| formula | symmetry | case | theory | remark | result |
|---|---|---|---|---|---|
| beta-titanium(III) chloride | No. 193 | - | GGA-PBEsol | - | electronic DOS in a window of about ±0.4 eV centered on the Fermi energy 0.521 states/eV per atom |
| Si5Ge2Sn3 | R3m | P substituting for Si (site 3 of 5), 6.67% P | revPBE | - | electronic DOS in a window of about ±0.4 eV centered on the Fermi energy 0.135 states/eV per atom |
| RuNiCu2Al4 | Cmmm | Pd substituting for Cu, 12.5% Pd | LDA | - | electronic DOS in a window of about ±0.4 eV centered on the Fermi energy 0.378 states/eV per atom |
| TiV2TaO8 | Pm | - | GGA-PBEsol | - | electronic DOS in a window of about ±0.4 eV centered on the Fermi energy 0.348 states/eV per atom; degree of spin polarisation around E_F 92.52 %; largest atomic spin magnetic moment 1.419 Bohr magnetons |
| Sn₃Ge₅ | No. 215 | - | GGA-PBEsol | - | electronic DOS in a window of about ±0.4 eV centered on the Fermi energy 0.080 states/eV per atom; Hill shear modulus 32.16 GPa; VRH Young's modulus 80.82 GPa; ΔE_mix vs. Fd-3m Sn and Fd-3m Ge 37.12 meV per atom; polycrystalline Poisson's ratio ν (Hill average) 0.256; Vickers hardness (empirical model) 4.857 GPa |
| LiCrRu₂ | No. 225 | manganese incorporated on the ruthenium sublattice, substituted fraction x = 1/16 | GGA-PBE | - | electronic DOS in a window of about ±0.4 eV centered on the Fermi energy 0.776 states/eV per atom; degree of spin polarisation around E_F -4.58 %; total magnetization of the cell 3.312 Bohr magnetons; largest atomic spin magnetic moment 2.988 Bohr magnetons |
| L12 Au₃Ag | No. 221 | neutral missing gold atom, 32-atom supercell | LDA | doubtful | electronic DOS in a window of about ±0.4 eV centered on the Fermi energy 0.267 states/eV per atom |
| LaIrSi₃ | No. 107 | platinum incorporated on the iridium sublattice, substituted fraction x = 1/5 | GGA-PBEsol | - | electronic DOS in a window of about ±0.4 eV centered on the Fermi energy 0.329 states/eV per atom |
| R8 germanium | No. 148 | substitutional arsenic (site 2 of 2), substituted fraction x = 1/32 | GGA-PBE | - | electronic DOS in a window of about ±0.4 eV centered on the Fermi energy 0.192 states/eV per atom |
| Li₁₁Mg | No. 187 | neutral missing lithium atom (site 2 of 6), 48-atom supercell | WC | - | electronic DOS in a window of about ±0.4 eV centered on the Fermi energy 0.458 states/eV per atom |
| BaSrRuSnO₆ | No. 82 | - | GGA-PBE | - | electronic DOS in a window of about ±0.4 eV centered on the Fermi energy 0.344 states/eV per atom; degree of spin polarisation around E_F -80.85 %; largest atomic spin magnetic moment 1.391 Bohr magnetons |
| niobium monoxide | No. 221 | - | WC | - | electronic DOS in a window of about ±0.4 eV centered on the Fermi energy 0.387 states/eV per atom |
| TiOHCl | Pmm2 | Te substituting for Cl, 25% Te | RPBE | - | electronic DOS in a window of about ±0.4 eV centered on the Fermi energy 0.395 states/eV per atom; degree of spin polarisation around E_F 38.33 %; total magnetization of the cell 5.143 Bohr magnetons; largest atomic spin magnetic moment 0.991 Bohr magnetons |
| PbHCl | No. 194 | neutral missing hydrogen atom, 24-atom supercell | r²SCAN | - | electronic DOS in a window of about ±0.4 eV centered on the Fermi energy 0.144 states/eV per atom |
| LaRu2Si2 | I4/mmm | Sb substituting for Si, 1 in 10 | GGA-PBEsol | - | electronic DOS in a window of about ±0.4 eV centered on the Fermi energy 0.485 states/eV per atom |
| V₃WC₄ | No. 221 | boron incorporated on the carbon sublattice (next to 6 V), B doping level: 6.25% | RPBE | - | electronic DOS in a window of about ±0.4 eV centered on the Fermi energy 0.541 states/eV per atom |